First-principles data

Crystal	Space group	Theory	Remark	Energy of mixing ΔE<sub>mix</sub> (reference states: CdO and HgO, both in space group Fm-3m) [meV atom⁻¹]
ordered Cd<sub>0.75</sub>Hg<sub>0.25</sub>O	Pm-3m, cubic	r2SCAN+SOC	doubtful: it includes the strain energy of another functional's geometry	6.585